Simulation summary

Q: What does PBE+U give for Eu2Ge2Zn15 (space group R-3m)?
A: The lattice constant a is 9.351 Å and the lattice constant c is 13.07 Å.

Q: What does rev-vdW-DF2 give for MoSe4W (space group P-6m2)?
A: The lattice constant a is 3.303 Å, the lattice constant c is 13.06 Å, the density is 8.014 g/cm³ and the mean distance to the nearest neighbour is 2.543 Å.

Task: estimate the DFT-PBE result for magnesium titanate (MgTiO3) (space group C2/m).
Answer: lattice constant a 12.94 Å, lattice constant b 3.191 Å, lattice constant c 5.851 Å, density 3.374 g/cm³, mean distance to the nearest neighbour 1.867 Å and β of the conventional cell 101.8 °
As measured, MgTiO3 (hexagonal, R-3) has a density of 4 g/cm³ (approximate).

Q: What does PBE+D3(BJ) give for Nb2Re2Se7Te (space group Pm) ((001) plane strained biaxially by -3%)?
A: The lattice constant a is 5.799 Å, the lattice constant b is 3.194 Å, the lattice constant c is 12.79 Å, the density is 8.677 g/cm³, the mean distance to the nearest neighbour is 2.549 Å and the shortest distance from Se to its first shell of neighbours is 2.480 Å.

Q: What does PBE+U give for Cs2O13V5 (space group I4mm)?
A: The lattice constant a is 8.022 Å and the lattice constant c is 12.35 Å.
Experimentally, it has a = 7.762, c = 11.74 Å (tetragonal, X-ray diffraction).

Task: estimate the DFT-PBE result for HfRu2Y (space group P4/mmm) ((001) plane strained biaxially by -3.6%).
Answer: lattice constant a 3.185 Å, lattice constant c 6.919 Å, density 11.11 g/cm³, mean distance to the nearest neighbour 2.798 Å, shortest distance from Y to its first shell of neighbours 2.929 Å and longest distance from Y to its first shell of neighbours 3.460 Å

Q: What does rev-vdW-DF2 give for GaGe2SbTe5 (space group P3m1) ((0001) plane strained biaxially by -2.4%)?
A: The lattice constant a is 4.094 Å, the lattice constant c is 17.19 Å, the density is 6.486 g/cm³, the mean distance to the nearest neighbour is 2.901 Å, the shortest distance from Te to its first shell of neighbours is 2.750 Å and the longest distance from Te to its first shell of neighbours is 3.164 Å.

Q: What does PBE+U give for Co3LiO12Pt4 (space group Im-3)?
A: The lattice constant a is 7.563 Å.

Q: What does DFT-PBEsol give for FePdNi (space group Imm2) (-3% uniaxial strain along [010])?
A: The lattice constant a is 2.662 Å, the lattice constant b is 3.396 Å, the lattice constant c is 8.107 Å, the density is 10.01 g/cm³, the mean distance to the nearest neighbour is 2.504 Å and the shortest distance from Fe to its first shell of neighbours is 2.461 Å.

Q: What does DFT-PBEsol give for Hf3Zr (space group Pmm2) (at a pressure of 1 GPa)?
A: The lattice constant a is 3.162 Å, the lattice constant b is 5.009 Å, the lattice constant c is 5.465 Å, the density is 12.02 g/cm³, the mean distance to the nearest neighbour is 3.095 Å and the shortest distance from Hf to its first shell of neighbours is 3.093 Å.

Task: estimate the DFT-PBE result for Tb2Mn12B7 (space group Pm).
Answer: lattice constant a 8.993 Å, lattice constant b 3.185 Å, lattice constant c 8.998 Å and β of the conventional cell 119.9 °

Task: estimate the DFT-PBEsol result for Fe4PtNi3 (space group P4/mmm).
Answer: lattice constant a 3.569 Å, lattice constant c 7.199 Å, density 10.77 g/cm³ and mean distance to the nearest neighbour 2.493 Å

Task: estimate the PBE+D3(BJ) result for Al3B5N8 (space group Pm) (at a pressure of 2 GPa).
Answer: lattice constant a 4.731 Å, lattice constant b 2.661 Å, lattice constant c 11.73 Å, density 2.779 g/cm³, mean distance to the nearest neighbour 1.525 Å and shortest distance from N to its first shell of neighbours 1.379 Å

Q: What does PBE+U give for CsO7TiV2 (space group P2/c)?
A: The lattice constant a is 9.014 Å, the lattice constant b is 4.979 Å, the lattice constant c is 7.131 Å and the β of the conventional cell is 100.4 °.

Task: estimate the DFT-PBEsol result for MgS4Zn3 (space group Pm) (ε_[010] = +2.4%, uniaxial).
Answer: lattice constant a 6.246 Å, lattice constant b 3.925 Å, lattice constant c 6.595 Å, density 3.581 g/cm³, mean distance to the nearest neighbour 2.335 Å and shortest distance from S to its first shell of neighbours 2.305 Å

Q: What does rev-vdW-DF2 give for CrS2 (space group P-3m1) (-0.8% biaxial strain in the (0001) plane)?
A: The lattice constant a is 3.283 Å, the lattice constant c is 5.337 Å, the density is 3.870 g/cm³, the mean distance to the nearest neighbour is 2.334 Å, the shortest distance from S to its first shell of neighbours is 2.334 Å and the longest distance from S to its first shell of neighbours is 2.334 Å.